Computed values

| compound | functional | remark | result |
|---|---|---|---|
| reaction Rh(CH2CHCHCH2)(Cp)* + O* → Rh(CH2CHCHCH)(Cp)* + OH* on Rh(111) | r²SCAN+rVV10//rev-vdW-DF2 | this method puts whole depositions too far uphill; the slab's lower magnetic state isn't used | surface reaction energy ΔE, each adsorbate in its own cell -0.43 eV |
| gas-phase formation of WClF$_{5}$ and HF from WF$_{6}$ and HCl by protonolysis | PW6B95-D3(BJ)//ωB97X-D3(BJ) | the same calculation in ωB97M-V missed its lab check on activation energies; part of the path wasn't followed, so the barrier may be higher | Δ‡H at 298 K (singlet PES, referenced to separated reactants) 102.2 kJ mol⁻¹ |